Within r²SCAN+rVV10, a surface Zr atom (bonded to 5 O; 0.9 Å below the surface's top heavy atom; one of 4 alike) of bare monoclinic ZrO2(001) (remark: the surface is metastable, as it has a lower form) is found to have a shortest Zr–O bond length of 1.97 Å and a longest Zr–O bond length of 2.29 Å.